AM05 run on Tl2HgSiSe4 in I-42m, +3.6% shear strain between [110] and [001] finished: theoretical band gap = 0.8 eV